Computed values

With DFT (PBEsol), we obtain for RbLiPdF₆ (space group P312) a lowest optical phonon at the zone centre (negative if imaginary) of 62.40 cm⁻¹, a mean electronic relative permittivity of 2.311, a long-wavelength refractive index (mean over directions) of 1.520 and a birefringence (extraordinary less ordinary index) of -0.058.

With RPA@PBEsol, we obtain for FeIn (space group Pm3̄m) (remark: doubtful: it includes the strain energy of another functional's geometry) an energy of formation of 0.23 eV/atom.

With PBEsol+DMFT, we obtain for HgNi (space group Pm3̄m) (-1.5% isotropic strain within the (001) plane) a calculated band gap of 0.00 eV.

With PET-OMat-S (machine-learned potential), we obtain for Cr₂Ir (space group Cmcm) (shear strain of +1.12% between the [100] and [010] directions) a lowest optical phonon at the zone centre (negative if imaginary) of 100.1 cm⁻¹.